{"formula": "reaction Mo(CH2CHCH2)4(g) + (CH3)3CNH2(g) → Mo(s) + 14/3 CH3CHCH2(g) + CH3CN(g)", "xc": "CCSD(T) with measured sublimation enthalpies", "enthalpy of reaction at 298 K [eV]": -0.33}